* α-cristobalite SiO2(101) with 4.9 Q³ silanols/nm², Cl atom (in ClF2; bonded to 2 F, and to O of the surface) of reacted ClF3 (split into ClF2HO (with OH from the slab, with no bond to the surface) and F (on Si)), at a coverage of 0.61/nm²: r²SCAN ΔSCF on r²SCAN+rVV10 geometries (remark: not checked against measurements; other products may be lower; less sure, as electrons probably drifted into a level that the hole pulls down) Cl 2p3/2 BE shift from Cl with 3 bonded F neighbors in ClF3 vapor -2.32 eV, Cl 2p3/2 final-state shift (screening part only) vs. Cl bonded to 3 F in ClF3(g) -1.16 eV